Within LDA, a neutral Cu vacancy (V_Cu) in copper cobalt sulfide (I4₁/amd, no. 141) (cell size N_atoms = 28) is found to have a density of states within about 0.4 eV of the Fermi energy of 0.588 states/eV per atom. Within rev-vdW-DF2, a neutral lattice vacancy (V_C) (site 2 of 2) in carbon (R3̄m, no. 166) (cell size N_atoms = 36) is found to have an average outward movement of the atoms coordinating the defect site of 0.046 angstrom.